First-principles data

Crystal & Symmetry & Case & Theory & Remark & Result \\
\hline
H-covered Ge(111) & - & reaction BCl3(g) + H* → BCl2* + HCl(g) (exchange with a surface group; the two bonds swap partners) at a surface Ge atom, 1.25 nm² cell & rev-vdW-DF2//r²SCAN+rVV10 & not checked against measurements & transition-state energy relative to the adsorbed state 1.29 eV; transition state energy with respect to the isolated reactants 1.07 eV; reverse activation energy from the adsorbed products 0.72 eV; effective energy barrier including the desorption step (largest climb from any state to any later state) 1.29 eV \\
bare Co(0001) surface & - & C atom (in C4H10Ga; bonded to 3 H and C; one of 2 alike) of reacted GaEt3 (split into C4H10Ga (on Co) and C2H5 (on Co)), 1.19 nm⁻² coverage & r²SCAN ΔSCF on r²SCAN+rVV10 geometries & its lab check passed, but had no case like this; other products may be lower & C 1s core-electron binding energy (CEBE) from EF on a scale anchored to one measured line 284.37 eV \\
orthorhombic HfO2 & Pca2_1, No. 29 & F–Si complex (F(O)–Si(Hf)), most stable geometry for each charge state & DD-r²SCAN & not checked against measurements & lowest principal value of the elastic dipole tensor for q = -1, EF = E_VBM (positive = expansive) 9.7 eV; intermediate principal double-force moment of the defect (elastic dipole, positive = expansive), charge -1, Fermi level at the top of the valence band 12.9 eV; maximum eigenvalue of the elastic dipole tensor Pij for q = -1 and EF = E_VBM (positive = expansive) 19.0 eV \\
N at the [1-100](11-22) STGB in hcp Ru (tilt axis [1-100], boundary plane (11-22)) & - & A = 0.95 nm² per solute & r²SCAN & only its sign was checked against measurements; the host has moments that may be an artifact & Rice-Wang embrittlement energy per solute atom, signed negative for embrittlers and positive for cohesion enhancers, solute at its lowest-energy site on either fracture surface -2.14 eV; work of separation with solute minus that without, per area (solute at the most stable site of either fracture surface) -0.36 J/m² \\
non-crystalline SiO2 with 4.1 surface OH groups per square nanometer & - & reaction O-H* + MoCp2H2 → O-MoH2(C5H5)* + CpH (MoCp2H2 = bis(cyclopentadienyl)dihydridomolybdenum), at a gas pressure of 10 Pa, in a 1.45 nm² simulation cell & transition-state theory on r²SCAN+rVV10 & this method missed its lab check on sticking probabilities; one patch of a glass that a learned potential made; the adsorbed and transition states count from slightly different forms of the surface; the product can fall back, so it assumes a further step that takes 1 s; the reference surface relaxed to a lower form; the slab has a lower form; with estimated vibrations & log10 of the net turnover frequency in s⁻¹ at 150 °C, neglecting competing reactions -7.6; log10 of the net turnover frequency in s⁻¹ at 250 °C, neglecting competing reactions -8.1; log10 of the net turnover frequency in s⁻¹ at 350 °C, neglecting competing reactions -6.7; log10 of the net turnover frequency in s⁻¹ at 450 °C, neglecting competing reactions -5.4 \\
gaseous Ta(NtBu)(NEt2)2⁺ & - & singlet, rearranged, cation of: (tert-butylimido)bis(diethylamido)tantalum & ωB97X-D3(BJ) & - & Hirshfeld charge of the tantalum atom 0.75 e \\
reaction Ti(CH3)2(Cp)* → Ti(CH3)(Cp)* + CH3* on N/Ti-terminated TiN(100) & - & - & harmonic transition-state theory on rev-vdW-DF2 & this method missed its lab check on barriers & log₁₀ of the forward rate constant kf (s⁻¹) at 200 °C 1.2; log₁₀ of the forward rate constant kf (s⁻¹) at 300 °C 3.4; log₁₀ of the forward rate constant kf (s⁻¹) at 400 °C 4.8; log10(k_rev/s⁻¹) at 300 °C, per site at unit coverages 7.3 \\
β-Si3N4(0001) with 6.0 NH2 and 6.0 NH per nm² & - & band of the rock of CH2 bonded to C and N (mixed with the rock of CH3 bonded to C; rock of NH2 bonded to Si; the lower in wavenumber of 2 such; one mode per cell) at the reacting site after the step N-H* + Hf(NEtMe)4 → N-Hf(NEtMe)3* + HNEtMe, 1.5 nm² cell & r²SCAN+rVV10 & the product may have lower forms & portion of the band attributable to the stated motion 32 % \\
the gas-phase dissociative ionization e⁻ + IrO2I → IrO2 + I⁺ + 2 e⁻ & - & - & r²SCAN-D4//ωB97X-D3(BJ) & not checked against measurements; includes a large, rough spin-orbit shift & thermochemical threshold Eth(0 K) 13.24 eV \\
NH3 adsorbed on AlN(0001), with NH2 on three in four of the top Al atoms and NH3 on the rest & - & undissociated, 1.00 molecules/nm² & r²SCAN+rVV10 & the slab has an unscreened polarization field & surface deformation energy 0.05 eV; deformation energy of the adsorbate 0.00 eV; interaction energy of adsorbate and substrate frozen in their adsorbed geometries -0.31 eV; nonlocal dispersion contribution to the adsorption energy -0.09 eV; change in vibrational zero-point energy (ZPE) due to adsorption 0.04 eV; highest harmonic ν̃ of the adsorbate 3592 cm-1 \\
pristine W(110) & - & reaction HfCp(NMe2)3 → Hf(C5H5)(NMe2)2* + NMe2* (HfCp(NMe2)3 = (cyclopentadienyl)tris(dimethylamido)hafnium) at a full inhibitor layer of diethyl sulfide (bound by Et2S → C2H5S* + C2H5*; 2.7 per nm²), at a gas pressure of 10 Pa, in a 1.48 nm² simulation cell & transition-state theory on r²SCAN+rVV10 & not checked against measurements; a product has no bond to the surface, and might desorb; from a constrained structure, not a true saddle; the inhibitors move aside, over an unknown barrier; the product can fall back, so it assumes a further step that takes 1 s; with estimated vibrations & log10 of the net turnover frequency in s⁻¹ at 150 °C, neglecting competing reactions -33.0; log10 of the net turnover frequency in s⁻¹ at 250 °C, neglecting competing reactions -30.5; log10 of the net turnover frequency in s⁻¹ at 350 °C, neglecting competing reactions -28.8 \\
amorphous In-Ga-Zn oxide (In:Ga:Zn = 10:1:1) & - & In atom (neighbours O at 2.08, 2.10, 2.13, 2.14 and 2.42 Å; nearest metal In at 3.16 Å; 3.72 Å from the defect) at interstitial H (charge +1; as a hydroxyl; nearest metals In at 2.6 Å, In at 2.6 Å, In at 3.0 Å, In at 3.1 Å and In at 3.2 Å) & r²SCAN & not checked against measurements; a learned potential made the glass; includes a lasting rearrangement of the glass; without the cell's charged background, about 0.2 eV higher per unit of positive charge; with the core hole its sign may differ & initial-state ΔBE(In 1s) vs. the In mean in the defect-free film 0.67 eV; In 1s BE shift (initial state only, same atom, defective minus pristine) 0.40 eV \\